First-principles data

An O atom (bonded to 1 In and 2 Ga at 1.87 to 2.23 Å) in a-InGaZnO4 model prepared by cooling at 270 K/ps (quenched, defect-free, sample ID 1) was studied in r2SCAN (remark: such values missed their lab check; a learned potential made the glass), where its electric quadrupole coupling constant C_Q of the O-17 nucleus equals 3.71 MHz and its EFG tensor asymmetry equals 0.62.